First-principles data

At the mBJ level, cubic perovskite BaZrO3 (remark: doubtful) shows a reciprocal of the direction-averaged inverse hole effective mass of 1.517 mₑ.

At the GLLB-SC level, defect chalcopyrite ZnGa2S4 (uniaxial strain ε = -0.5% along [100]) shows a reciprocal of the direction-averaged inverse hole effective mass of 0.505 mₑ.

At the DFT-PBEsol level, ordered Mg0.4Zn0.6O (Imm2) (-2.25% isotropic strain within the (001) plane) (remark: doubtful) shows a reciprocal of the direction-averaged inverse hole effective mass of 0.772 mₑ.

According to DFT (r2SCAN), ordered Cd0.5Zn0.5Sn2O5 (Amm2) (at the lattice parameters of MgZnSn4O10) (remark: doubtful) has a reciprocal of the direction-averaged inverse hole effective mass of 1.227 mₑ.